DFT results

With DFT (PBEsol), we obtain for the (100) surface of Zn3Sb2 (space group P-1) (16.9 Å film) a valence band maximum below the vacuum level of 4.42 eV. Calculations on a CaHgI2(11-20) slab (space group R-3m) (15.4 Å thick film) with WC yield a valence band maximum below the vacuum level of 4.45 eV. With DFT (r2SCAN), we obtain for a 2D slab of NbS2H a valence band maximum below the vacuum level of 6.94 eV. With hybrid DFT (HSE06), we obtain for a TlIn4I5(100) slab (space group Immm) (4.8 Å thick film) a valence band maximum below the vacuum level of 5.66 eV. With SG4, we obtain for a 2D slab of HfSn4S9Se (space group Cm) (2-layer) a valence band maximum below the vacuum level of 6.07 eV. Calculations on a GaBAs2(11-20) slab (space group P3m1) (3.7 Å thick film) with hybrid DFT (HSE06) yield a valence band maximum below the vacuum level of 5.83 eV. With DFT (r2SCAN), we obtain for a GaSiO3(11-20) slab (space group P-31m) (9.4 Å thick film) a valence band maximum below the vacuum level of 7.70 eV. With DFT (PBEsol), we obtain for a BaGaGeH(11-20) slab (space group P3m1) (8.6 Å thick film) a valence band maximum below the vacuum level of 3.70 eV. With r²SCAN+D3(BJ)-ATM, we obtain for a K4BeP2(11-20) slab (space group R-3m) (8.3 Å thick film) a valence band maximum below the vacuum level of 2.75 eV. With hybrid DFT (HSE06), we obtain for a SrCaHgAs2(100) slab (space group Cmc21) (8.7 Å thick film) a valence band maximum below the vacuum level of 4.22 eV. With LAK, we obtain for a NaBGeO4(100) slab (space group I-4) (9.6 Å thick film) a valence band maximum below the vacuum level of 6.60 eV. With HSE06@PBE, we obtain for an ordered Si0.5Ge0.5(001) slab (space group C2/m) (hydrogen-terminated film, 13.4 Å thick) (remark: doubtful: the cell's symmetry or starting geometry may have kept it from a lower structure) a valence band maximum below the vacuum level of 4.95 eV. Calculations on an Ag2HgSiS3Te(010) slab (space group Cm) (7.9 Å thick film) with hybrid DFT (HSE06) yield a valence band maximum below the vacuum level of 6.41 eV. With rev-vdW-DF2, we obtain for a 2D slab of Hf3TiS2Se6 (space group C2) (1 ML) a valence band maximum below the vacuum level of 5.76 eV. Calculations on a K2PdS2(100) slab (space group Immm) (7.2 Å thick film) with DFT (r2SCAN) yield a valence band maximum below the vacuum level of 3.06 eV. Calculations on a TaTi2O6(001) slab (space group P42/mnm) (8.9 Å thick film) with HSEsol (remark: doubtful: this k-mesh is coarse for a metal) yield a valence band maximum below the vacuum level of 4.72 eV. Calculations on an ordered Sn0.5Ge1.5C(11-20) slab (space group P3m1) (3.6 Å thick film) with hybrid DFT (HSE06) yield a valence band maximum below the vacuum level of 4.98 eV. With DFT (r2SCAN), we obtain for a zinc selenide(11-20) slab (space group R3m) (8.0 Å thick film) a valence band maximum below the vacuum level of 6.06 eV. When ZnSe (F-43m) is measured, the ionisation energy is 6.82 eV (vacuum-cleaved surface). Calculations on a magnesium acetylide(100) slab (space group P42/mnm) (11.8 Å thick film) with HISS yield a valence band maximum below the vacuum level of 7.61 eV. Calculations on a potassium fluoride(110) slab (space group Pm-3m) (9.0 Å thick film) with DFT (PBEsol) yield a valence band maximum below the vacuum level of 5.47 eV. When KF (Fm-3m) is measured, the ionisation energy is 10.44 eV (photoelectric threshold). With hybrid DFT (HSE06), we obtain for a Ti2Se3(10-11) slab (space group R-3c) (5.2 Å thick film) a valence band maximum below the vacuum level of 5.15 eV. With DFT (r2SCAN), we obtain for a neutral W antisite on the Te site in a sheet of WSTe (48-atom supercell) (remark: doubtful) a valence band maximum below the vacuum level of 5.17 eV. With DFT (r2SCAN), we obtain for a GaAl3P2As2(11-20) slab (space group P3m1) (5.9 Å thick film) a valence band maximum below the vacuum level of 5.80 eV. Calculations on a Ra2LaOsO6(110) slab (space group Fm-3m) (12.2 Å thick film) with hybrid DFT (HSE06) (remark: not the ground state) yield a valence band maximum below the vacuum level of 3.78 eV.